[HSE06@PBE] MgZnO2 (space group Pmn21), +3% uniaxial strain along [010], other dimensions held: calculated electronic band gap = 3.3 eV [observed: Mg0.5Zn0.5O (alloy): band gap = 4.5 eV (film)]
[DFT (PBE)] Hf2CoPtSi4 (space group Pm) (remark: doubtful: it includes the strain energy of another functional's geometry): formation energy = -0.5 eV per atom
[DFT (PBE)] In3AlP2As2 (space group R3m): calculated lowest direct bandgap = 0.323 eV
[DFT-LDA] InAlSn2O6 (space group R3), biaxially strained by +1% in the (0001) plane: effective mass of electrons = 1.36 m₀
[CHGNet 0.3.0 (machine-learned potential)] PbFCl-type BaFI, -0.8% axial strain in the [100] direction: strain energy per atom = 0.165 meV atom⁻¹, uniaxial stress σ (positive in tension) = -0.219 GPa
[HSE06@PBE] ordered ZnS0.5Se0.5 (space group P3m1), biaxially strained by +0.75% in the (0001) plane: calculated lowest direct bandgap = 2.549 eV
[DFT (PBE)] TiCo3O6 (space group R3): formation energy = -1.6 eV per atom
[r2SCAN meta-GGA] zirconium disulphide (space group Pca2_1), -1.5% axial strain in the [100] direction: average volume per atom = 20 Å^3/atom
[revPBE] PtCu2 (space group P-3m1), biaxially strained by +1.5% in the (0001) plane: electronic DOS in a window of about ±0.2 eV centered on the Fermi energy = 0.398 states/eV per atom, ⟨vF⟩ = 7.677 10⁵ m/s, strain energy per atom = 5.565 meV atom⁻¹, mean in-plane stress σ∥ (positive = tensile) = 4.112 GPa
[DFT (PBE)] AlInGa2O6 (space group P-3m1): direction-averaged hole mass mh (harmonic mean) = 1.614 m₀
[GW (G0W0@PBEsol)] Sn2ZrTiO6 (space group P4mm) (remark: doubtful: the step to a band edge, which was taken from another method's bands, may not hold here): calculated electronic band gap = 2.9 eV
[DFT-LDA] Mg2ZnO3 (space group I4/mmm), +4.5% shear strain between [001] and [110]: strain energy per atom = 7.573 meV atom⁻¹, shearing stress = 5.777 GPa
[DFT-LDA] ordered Mg0.25Zn0.75O (space group P3m1), +2% biaxial (0001) strain at constant perpendicular cell length: effective mass of electrons = 0.19 m₀
[PET-MAD-S 1.6 (machine-learned potential)] LiAsSe2 (space group C2/m), initial space group C2/m: lowest zone-centre optic mode frequency (negative when imaginary) = 54.65 cm⁻¹
[r2SCAN meta-GGA] TiNiGeV (space group Pmn2_1): electronic DOS in a window of about ±0.2 eV centered on the Fermi energy = 0.921 states/eV per atom
[PET-MAD-S 1.6 (machine-learned potential)] NbVO5 (space group Cm), biaxially strained by -2.4% in the (001) plane: strain energy per atom = 13.17 meV atom⁻¹, mean in-plane stress σ∥ (positive = tensile) = -6.296 GPa